Computed values

According to harmonic transition-state theory on optB88-vdW//rev-vdW-DF2, the splitting of surface-bound ZnI into adsorbed zinc and iodine atoms on Mo(110) (remark: the same calculation in rev-vdW-DF2 missed its lab check on barriers; a bond is so stretched that an adsorbate may be little more than its pieces; the path may rise further; the barrier may be far too high, as the path may not begin at the reactant's lowest pose; the path may not begin at the reactant's pose; only an estimate, as no saddle converged) has a log10 of the rate constant of the forward reaction in s⁻¹ at 200 °C of 2.8, a log10 of the rate constant of the forward reaction in s⁻¹ at 300 °C of 4.4 and a log10 of the rate constant of the forward reaction in s⁻¹ at 400 °C of 5.6.